GGA-PBE run on WMoO6 (P4mm, #99), biaxially strained by -1.5% in the (001) plane (remark: doubtful) finished: (001) out-of-plane strain = 2.506 %
optB88-vdW run on SrCaAsI (Pmm2, #25), +1% biaxial strain in (001), no Poisson relaxation finished: theoretical energy gap = 0.57 eV
PBE+D3(BJ) run on Sn3V2S2Se8 (P3m1, #156) finished: density of states within about 0.4 eV of the Fermi energy = 0.414 states/eV per atom, near-EF spin polarization = 71.02 %, largest atomic spin magnetic moment = 1.308 μ_B
HSE run on TiHf2S6, sheet finished: E_vac − E_VBM = 6.62 eV
r2SCAN+D3(BJ) run on SiH (P-3m1), -3% biaxial strain in the (0001) plane, other dimensions held (remark: doubtful) finished: harmonic mean of the directional hole effective masses = 0.291 m_e
DFT-LDA run on In3Al2P5 (R3m, #160), biaxially strained by -1.2% in the (0001) plane finished: harmonic mean of the directional hole effective masses = 0.226 m_e
GFN1-xTB (tight binding) run on Ga4P3As (R3m, #160) finished: average volume per atom = 22.8 A^3/atom
PET-MAD-S 1.6 (machine-learned potential) run on β-Zr2N2S finished: Hill-averaged shear modulus GH = 56.89 GPa, Young's modulus (Voigt–Reuss–Hill average) = 152.5 GPa, elastic constant C11 = 253.0 GPa, elastic constant C12 = 158.6 GPa, elastic constant C13 = 89.58 GPa, elastic constant C33 = 260.3 GPa
GGA-PBE run on MgCu2O4 (I4_1/a, #88), 3 GPa finished: lattice parameter a = 5.398 angstrom, length of lattice vector c = 9.371 angstrom, calculated density = 5.239 g/cc, mean nearest-neighbour (NN) spacing = 1.888 angstrom, shortest Mg–neighbor distance in the first coordination shell = 2.188 angstrom, longest Mg bond length in the first coordination shell = 2.337 angstrom
WC run on FeTe (Cmcm, #63) (remark: not the ground state) finished: net spin moment = 0.00 μ_B/atom
GGA-PBEsol run on TiTa2CN2 (P-6m2, #187) finished: calculated density = 11.81 g/cc, mean nearest-neighbour (NN) spacing = 2.193 angstrom, lattice parameter a = 2.950 angstrom, length of lattice vector c = 8.396 angstrom, mean bond length between the Ta site and its 6 nearest neighbours = 2.222 angstrom
r2SCAN+D3(BJ) run on BeBrCl (Ima2), +2% uniaxial strain along [001] finished: me* = 0.55 m_e
SevenNet-l3i5 (machine-learned potential) run on LaAlO3 (P6_3/mmc, #194) finished: heat of formation = -3.10 eV per atom; vs measured: LaAlO3 (R-3c): formation enthalpy = -3.7185 eV/atom (298 K)
HSE run on LaPbAlTiO6 (P4_2/mmc, #131) (remark: doubtful: it includes the strain energy of another functional's geometry) finished: energy relative to the ordered F-43m structure = 14.85 meV/atom
GGA-PBE run on Cd3Zn4S4Se3 (R3m, #160) finished: me* = 0.11 m_e
PBE0 run on orthorhombic GeS (Pnma) finished: theoretical energy gap = 2.46 eV; vs measured: band gap = 1.8 eV (orthorhombic)